Calculated properties

Crystal	System	Functional	Remark	Ionisation potential from the bulk valence band maximum at the higher-vacuum-level face [eV]	Depth of the bulk valence band maximum below the lower of the two surface vacuum levels [eV]
Pca2_1 HfO2 (110) slab in vacuum (8 cation layers)	polar axis along c, each face with 1 extra O in peroxide form per 36 Å² surface cell	r2SCAN+rVV10	the same calculation in HSE06 missed its lab check; the k-mesh can miss a band edge	8.56	6.73